Calculated properties

| crystal | symmetry | functional | surface energy [J/m²] |
|---|---|---|---|
| BaTe₂F₁₀(201̄) surface | C2/c, No. 15 | r²SCAN+rVV10 | 0.3 |
| Ti₂N(012) surface | Cmcm, No. 63 | r2SCAN | 2.0 |